{"formula": "Ga solute at the Σ13 (431)/[-111] symmetrical tilt grain boundary of bcc Mo", "case": "one solute per 1.01 nm² of boundary area", "xc": "r2SCAN", "remark": "not checked against measurements", "solute segregation energy at the fracture surface, lowest-energy site of both surfaces, relative to a substitutional site in bulk Mo (negative means attraction to the surface) [eV]": -1.56}